Computed values

formula; symmetry; system; method; remark; result
splitting of chemisorbed SiI2CH3 into adsorbed SiICH3 and an iodine adatom on Si-terminated Mo5Si3(110); -; -; harmonic transition-state theory on r2SCAN+rVV10//rev-vdW-DF2; the same calculation in rev-vdW-DF2 missed its lab check on barriers; "base-10 logarithm of the forward reaction rate constant in s⁻¹ at 200 °C 10.6; base-10 logarithm of the forward reaction rate constant in s⁻¹ at 300 °C 11.0; base-10 logarithm of the forward reaction rate constant in s⁻¹ at 400 °C 11.2; log10 of the reverse rate constant in s⁻¹ at 300 °C, per site at unit coverages 0.0"
α-cristobalite SiO2(101) with 4.9 single silanols per nm²; -; band of the Si-O stretch of O bonded to Mg and Si (one mode per cell) at the reacting site after the step Mg-O-H* + Hf(NMe2)4 → Mg-O-Hf(NMe2)3* + HNMe2 (earlier: MgCp2 binds at O-H and loses Cp as CpH, then H2O replaces the grafted group's Cp with OH, releasing CpH), 1.6 nm² cell; PBEsol; "not checked against measurements; the product may have lower forms; rough, from few k-points"; IIR per cell (in-plane, x + y) 160 km/mol
Al (aluminum); No. 225; random substitution of aluminum by copper, concentration of 5.8 per 100 host sites; PBEsol; -; "minimum Cu–Cu nearest-neighbor distance 2.84 Å; shortest Cu–Al distance 2.64 Å; minimum Al–Al nearest-neighbor distance 2.67 Å"
a-InGaO (In:Ga = 3:1); -; "O atom (bonded to 3 In; 2.92 Å from the defect) at an O vacancy holding one H (charge +1; as H on metal; the missing O was bonded to 3 In and 1 Ga; nearest metals In at 2.0 Å, In at 2.4 Å, Ga at 2.5 Å, In at 2.6 Å and In at 2.8 Å)"; LAK on r2SCAN geometries; "such values missed their lab check; a learned potential made the glass; includes a lasting rearrangement of the glass"; C_Q (e²qQ/h) of ¹⁷O 3.24 MHz
amorphous In-Zn oxide (In:Zn = 1:1); -; "In atom (bonded to 6 O; 3.49 Å from the defect) at an O vacancy with one H 2.0 Å away (charge -1; as H on metal; the missing O was bonded to 3 In and 1 Zn; the metals nearest to the vacant site are Zn at 1.5 Å, In at 2.0 Å, In at 2.3 Å, In at 2.8 Å and In at 3.0 Å)"; r²SCAN; "not checked against measurements; a learned potential made the glass; it may ionize in a larger cell; metals trap two of the electrons, and in HSE06 such forms are almost never as stable as charge +1; without the cell's charged background, about 0.2 eV higher per unit of positive charge; with the core hole its sign may differ"; "initial-state In 1s core-level binding energy shift relative to the In average in the defect-free film 0.07 eV; In 1s binding energy shift in the initial-state approximation, relative to the same atom without the defect -0.14 eV"
P-substituted GaN (P63mc, N-site dopant fraction 6.25%, dopant concentration 2.7×10²¹ cm⁻³); -; periodic neutral impurities, r2SCAN lattice of the undoped host, spin-orbit coupling neglected; TASK on r2SCAN geometries; "not checked against measurements; the valence band edge is ill-defined"; "change in energy with doping of the lowest level arising from valence band edge splitting -0.250 eV; spectral weight of the lowest sublevel of the split valence band edge 54 %; dopant-induced energy shift of the second-lowest-lying state split from the valence-band edge 0.837 eV; VBM spectral weight (second split component from the bottom) 39 %"
a 4-atom In cluster on Pt(111); -; unreacted with the surface; PBEsol; the same calculation in r2SCAN+rVV10 missed its lab check; energy of the heaped or upright form relative to the flat-lying form 1.24 eV
a-C:H (36% H) containing one added Ir atom; -; +1 charge state, Fermi level at the middle of the gap, averaged over supercells using the most stable site in each; HSE06 on r2SCAN geometries; "not checked against measurements; the glass is a bond-switching model; charge or spin leaves the guest in some cells"; solution energy relative to a free iridium atom -3.28 eV
initially clean Ag(111) after adsorption of 13.9 F atoms per nm²; -; removal of one surface atom as Ag(g), surface area of 0.86 nm² per cell; r2SCAN+rVV10; "not checked against measurements; a rebuilt layer, which a real surface needn't reach; an upper bound"; E_rem, lowest value among the sites found, any ligands sourced from the surface 3.39 eV
Zn(C2H5)2F* dissociation to Zn(C2H5)2* + F* at the (110) surface of tungsten; -; -; RPBE//rev-vdW-DF2; "an adsorbate has partly split; further bonds break past the saddle; the top lies below the separated reactants or products"; transition-state energy relative to the adsorbed reactant -0.01 eV
first transition state in the aqueous cleavage of the Si-O bond of Si(OSi(OH)3)F2-OSi(OH)3 (a cluster model of SiO2) by acid hydrolysis with H3O⁺; -; "3 further explicit waters, etchant at 1 mol/L, associative path; at this point: Si-O forms"; B3LYP-D4/C-PCM; -; "r(Si–O_leaving) 1.615 Å; modulus of the imaginary frequency ωi 169 cm^-1; Si···O distance for the bond being formed 2.288 Å; attack angle relative to the bond to the leaving group 83 deg"
reaction Sc(Me-amd)Cp2* → Sc(CH3NC(CH3)NCH2)Cp2* + H* on Al/Sc-terminated Al3Sc(111) precovered with 10.3 Sc per nm²; -; 2.03 nm² cell, Me-amd: N,N'-dimethylacetamidinate; optB88-vdW//rev-vdW-DF2; "the same calculation in rev-vdW-DF2 missed its lab check on clean surfaces' barriers; the clean surface was searched harder than the layer; it binds differently on the clean surface; further bonds break past the saddle"; ETS(covered) − ETS(clean), both relative to the gas phase -3.97 eV
Zn(C2H5)2 on Cp-precovered Mo(110) (2.3 Cp/nm²); -; in-plane cell area 1.75 nm²; rev-vdW-DF2; -; "Bader net charge Q_ads -0.49 e; ΔΦ_ads 0.27 eV; highest harmonic vibrational frequency of the adsorbate 2985 cm^-1"
MgO (magnesium oxide); -; H-Ti pair (H_i–Ti_Mg), charge -1, spin 1, about C3v symmetry, nucleus: Ti with 1 H at 1.69 Å and 6 O at 2.23 to 2.25 Å, part of the defect and with the most spin; HSE06; not checked against measurements; "⁴⁷Ti quadrupolar coupling constant -7.01 MHz; asymmetry parameter η 0.00"
Ir (iridium); No. 225; molybdenum impurity atom on the (111) facet, Mo substituting for an edge Ir atom of the close-packed B-type step (triangular microfacet) on unreconstructed vicinal (332), terrace width 12.5 Å, one Mo per 8.1 Å of step; PBEsol; -; "Δz above the unrelaxed step-edge atoms -0.10 Å; lateral distance from the unrelaxed step edge (positive towards the lower terrace) -0.15 Å; closest Mo-Ir contact 2.53 Å"
an O vacancy holding one H in amorphous Sn-Zn oxide (Sn:Zn = 1:1); -; mean over sites; r2SCAN + transition-state theory; "a learned potential made the glass; not checked against measurements; only 4 of 12 sites gave a value"; "log10 k_hop(100 °C) in s⁻¹, minimum-Ea H migration between metal cations, defect charge +1 -1.1; log10 k_hop(250 °C) in s⁻¹, minimum-Ea H migration between metal cations, defect charge +1 2.9; log10 k_hop(400 °C) in s⁻¹, minimum-Ea H migration between metal cations, defect charge +1 5.1"
beta-silicon nitride; No. 176; Mg-Ge pair (Mg_Si–Ge_Si), charge -1, Cs symmetry, local vibrational mode: the highest of 2, mostly of atoms other than the defect's Mg; r²SCAN; -; harmonic wavenumber 1217 cm^-1
zinc-doped zinc blende BeO, 50 at.% on the cation sublattice; -; relaxed lattice parameters and positions (zero stress), one Be24Zn24O48 SQS, no configurational averaging; LDA; not checked against measurements; relative energy with respect to the wurtzite phase 3.3 meV per formula unit
InP; F-43m; S on P's site at the P core of the 90° Shockley partial, Burgers vector 1/6⟨112⟩, line along ⟨110⟩, glide plane (111), core structure: glide set, with the double-period reconstruction, one defect per 16.7 Å of line; dielectric-dependent r2SCAN hybrid on r2SCAN geometries; "the same calculation in r2SCAN missed its lab check in Si; only the best place tried, as it's hardly bound or is repelled; includes the potential of a charged line, which depends on the cell"; dislocation binding energy of the defect with charge +1, positive if attractive -0.01 eV
protolytic elimination of CH4 from SiH3CH3 + H2 to form SiH4 in the gas phase; -; -; r2SCAN-D4//ωB97X-D3(BJ); -; ΔrH(298 K) -14.8 kJ/mol
surface-hydroxylated anatase TiO2(001) (4.7 OH_t/nm²); -; "surface Ti atom (bonded to 6 O; 1.5 Å below the adsorbate-free surface's top heavy atom) beside intact adsorbed SiHCl3, at a coverage of 0.78/nm²"; r2SCAN+rVV10; the real surface's full reconstruction is left out; "distance from Ti to its nearest bonded O neighbour 1.80 Å; longest Ti–O bond length 2.14 Å"
the reaction Ti(cyclo[CCHCHCHCH])* → Ti* + cyclo[CCHCHCHCH]* on Si/Ti-terminated C54-TiSi2(131) (axes a < b < c); -; -; optB88-vdW//rev-vdW-DF2; this method puts whole depositions too far uphill; reaction energy with each species adsorbed separately 0.42 eV
reactant complex of the gas-phase oxidative addition CuCp + HCl → CuHCpCl; -; singlet state; ωB97X-D3(BJ); -; "r(Cl–H) of the scissile bond 1.29 Å; Cl-H Mayer bond order (bond broken by the reaction) 0.95; Cu-Cl bond distance (bond that forms during the reaction) 2.24 Å; copper-chlorine bond order from Mayer analysis for the bond that the reaction forms 0.45; Cu-H bond distance (bond that forms during the reaction) 2.79 Å; copper-hydrogen bond order from Mayer analysis for the bond that the reaction forms 0.00"
HfO2; -; recoiling Hf atom, monoclinic baddeleyite structure, axes a < b < c, β = 99°, bonded to 7 O, 192-atom cell at 0 K, kicked about 3° off [001], 31° from pointing at a bonded neighbour, on a line that passes 1.1 Å from the O atom 1.8 Å ahead; r2SCAN molecular dynamics; -; "greatest distance of the primary recoil atom from its original site for an initial kinetic energy of 11.9 eV 1.46 Å; greatest distance of the primary recoil atom from its original site for an initial kinetic energy of 14.3 eV 1.77 Å; greatest distance of the primary recoil atom from its original site for an initial kinetic energy of 17.2 eV 2.18 Å; greatest distance of the primary recoil atom from its original site for an initial kinetic energy of 20.6 eV 2.61 Å; greatest distance of the primary recoil atom from its original site for an initial kinetic energy of 24.8 eV 3.00 Å; greatest distance of the primary recoil atom from its original site for an initial kinetic energy of 29.7 eV 3.32 Å"